When an unsupported 6-cation-layer HfO$_{2}$ (110) slab cleaved from the tetragonal P42/nmc phase (indexed on a 3.6 × 3.6 × 5.2 Å cell, with 2 NH3 taken up on each face per 26 Å² cell) is calculated with r2SCAN+rVV10 (remark: not checked against measurements; the film left that phase as it relaxed, and what it became depends on the search; the phase may yet survive in DFT), the mean bond distance from surface NH$_{2}$ to its 2 neighbouring cations is 2.33 Å, the average net charge from Bader analysis of surface NH$_{2}$ attached to 2 metal centers is -0.65 e, the mean NH$_{3}$–cation bond distance for surface NH$_{3}$ with 1 cation neighbour is 2.47 Å, the average q$_{Bader}$ of surface NH$_{3}$ bound to 1 cation is 0.03 e, the mean surface M–(μ_2-O) bond distance is 1.99 Å and the average Bader charge on surface O atoms bonded to 2 cations is -1.27 e.
When a free-standing (110) film of 10 cation layers cut from rock salt (Fm-3m) MgO (2×2 cell, with 1 NH3 taken up on each face per 50 Å² cell) is calculated with r2SCAN+rVV10 (remark: not checked against measurements), the mean bond distance from surface NH$_{2}$ to its 2 neighbouring cations is 2.08 Å, the average net charge from Bader analysis of surface NH$_{2}$ attached to 2 metal centers is -0.80 e, the mean surface M–(μ_4-O) bond distance is 2.02 Å, the average Bader charge on surface O atoms bonded to 4 cations is -1.63 e, the mean bond distance from surface OH to its 3 neighbouring cations is 2.07 Å and the average net charge from Bader analysis of surface OH attached to 3 metal centers is -0.89 e.
We ran r2SCAN+rVV10 on a free-standing (101) film of 8 cation layers cut from polar orthorhombic (Pca21) ZrO2 (polar axis c, with 3 NH3 taken up on each face per 37 Å² cell) (remark: not checked against measurements; it may have no barrier to the lower form; only metastable) and found that its mean metal–NH$_{2}$ distance for NH$_{2}$ bonded to 2 metal atoms at the positive polar face is 2.33 Å, its average QTAIM charge of NH$_{2}$ with 2 cation neighbors at the surface with positive polarization charge is -0.66 e, its avg. NH$_{3}$–cation bond length (NH$_{3}$ bound to 1 cation, positive polar face) is 2.45 Å, its avg. Bader partial charge of NH$_{3}$ (bound to 1 cation, positive polar surface) is 0.04 e, its average M–O_3c bond length on the positive polar face is 2.13 Å and its mean Bader charge q$_{B}$ of μ_3-O at the surface on the positive side of the polarization is -1.32 e.